crystal & symmetry & system & functional & work function [eV] \\
\hline
V-phase Ni$_4$Nb$_4$Si$_7$ & - & (301)-oriented surface, spin-restricted & r2SCAN & 4.65 \\
intermetallic Li$_4$LaPd$_2$ & P4$_2$/mnm, #136 & (110)-oriented surface & r2SCAN & 2.84 \\
holmium titanium germanide HoTiGe & P4/nmm, #129 & (001)-oriented surface & r2SCAN & 2.81 \\
zirconium silicide Zr$_5$Si$_4$ & P4$_1$2$_1$2, #92 & (110)-oriented surface & r2SCAN & 3.35 \\
L12 AgCu$_3$ & Pm-3m, #221 & (111)-oriented surface & RPBE & 4.45 \\
La2Cu5Ga3 & Ibam & (211) surface & r2SCAN & 3.59 \\
intermetallic AcAl$_{12}$ & I4/mmm, #139 & (110)-oriented surface & r2SCAN & 3.43 \\
titanium carbide Ti$_4$C$_3$ & C2/m, #12 & (31-1)-oriented surface & r2SCAN & 3.86 \\
tantalum sulfide Ta$_3$S$_2$ & I4/mmm, #139 & (001)-oriented surface & r2SCAN+D4 & 3.85 \\
molybdenum triboride & R-3m, #166 & (01-15)-oriented surface & PBEsol & 4.26 \\
zirconium platinum carbide Zr$_3$PtC & Cmcm, #63 & (011)-oriented surface & r2SCAN+rVV10 & 3.75 \\
strontium ruthenium gallium carbide SrRu$_2$Ga$_2$C & P4/mmm, #123 & (103)-oriented surface & r2SCAN & 3.39 \\